DFT results

CuGaOTe (P4/nmm) by SevenNet-l3i5 (machine-learned potential) -> minimum optical phonon frequency ω_min at the Γ point (imaginary modes negative) -48.04 1/cm
RbMgAuTe2 (I-4m2) by DFT (PBEsol) -> minimum optical phonon frequency ω_min at the Γ point (imaginary modes negative) 13.28 1/cm
Ru8Al (I4/mmm) by PET-OMat-S (machine-learned potential) -> minimum optical phonon frequency ω_min at the Γ point (imaginary modes negative) -175.9 1/cm
V7Cu (I4/mmm) by DFT (PBEsol) -> minimum optical phonon frequency ω_min at the Γ point (imaginary modes negative) 158.3 1/cm
C28H30O2S2 (P-1) by rVV10 -> minimum optical phonon frequency ω_min at the Γ point (imaginary modes negative) 38.24 1/cm
CaFeSn2 (Cmcm) by PET-OMat-S (machine-learned potential) -> minimum optical phonon frequency ω_min at the Γ point (imaginary modes negative) -58.13 1/cm
C8H18N2O4 (C2/m), at 4.5 GPa by HSE06+D3(BJ) -> minimum optical phonon frequency ω_min at the Γ point (imaginary modes negative) -110.7 1/cm
Zr2PtCo (P21/m) by MACE-MPA-0 (machine-learned potential) -> minimum optical phonon frequency ω_min at the Γ point (imaginary modes negative) 55.81 1/cm
BeCd3S2Se2 (R3m) by PET-MAD-S 1.6+D3(BJ) (machine-learned potential) -> minimum optical phonon frequency ω_min at the Γ point (imaginary modes negative) 28.42 1/cm
C2H6N10S2 (P-1), at 4.5 GPa by r2SCAN+D3(BJ) -> minimum optical phonon frequency ω_min at the Γ point (imaginary modes negative) 120.4 1/cm
GdPdGe (P-62m) by MACE-MPA-0 (machine-learned potential) -> minimum optical phonon frequency ω_min at the Γ point (imaginary modes negative) 65.54 1/cm
HfCuPb (P63/mmc) by hybrid DFT (HSE06) -> minimum optical phonon frequency ω_min at the Γ point (imaginary modes negative) -61.73 1/cm
Fe2PtAl3 (P4/mmm) by DFT (PBEsol) -> minimum optical phonon frequency ω_min at the Γ point (imaginary modes negative) 109.5 1/cm
CBrN (P4/nmm) by PET-OMAD-S+D3(BJ) (machine-learned potential) -> minimum optical phonon frequency ω_min at the Γ point (imaginary modes negative) 59.46 1/cm
Ta8In (I4/mmm) by MACE-MPA-0 (machine-learned potential) -> minimum optical phonon frequency ω_min at the Γ point (imaginary modes negative) 57.29 1/cm
barium lithium orthosilicate (I-42m) by DFT (PBEsol) -> minimum optical phonon frequency ω_min at the Γ point (imaginary modes negative) 137.5 1/cm, direction-averaged optical dielectric constant 3.234, long-wavelength refractive index n_∞ averaged over polarisation directions 1.798, Δn (n_e − n_o) 0.023
In2Ga4AlAs7 (R3m) by PET-OMAD-S (machine-learned potential) -> minimum optical phonon frequency ω_min at the Γ point (imaginary modes negative) 27.14 1/cm
ZrMoCN (R3m) by PET-MAD-S 1.6 (machine-learned potential) -> minimum optical phonon frequency ω_min at the Γ point (imaginary modes negative) 141.4 1/cm
Fe5WSi4 (P4/mmm) by PET-OMat-S (machine-learned potential) -> minimum optical phonon frequency ω_min at the Γ point (imaginary modes negative) 76.97 1/cm
Zr8Ir5RhNi2 (Cm) by PET-OMat-S (machine-learned potential) -> minimum optical phonon frequency ω_min at the Γ point (imaginary modes negative) 55.02 1/cm
LuBiO4 (I41/amd) by DFT (PBEsol) -> minimum optical phonon frequency ω_min at the Γ point (imaginary modes negative) -52.04 1/cm
Al6As5Sb (Pm) by MACE-MPA-0+D3(BJ) (machine-learned potential) -> minimum optical phonon frequency ω_min at the Γ point (imaginary modes negative) 59.09 1/cm
Pt5Au3 (R-3m) by SevenNet-0 (machine-learned potential) -> minimum optical phonon frequency ω_min at the Γ point (imaginary modes negative) 31.53 1/cm
Sr6AgIn (I4/mmm) by MACE-MPA-0 (machine-learned potential) -> minimum optical phonon frequency ω_min at the Γ point (imaginary modes negative) 26.88 1/cm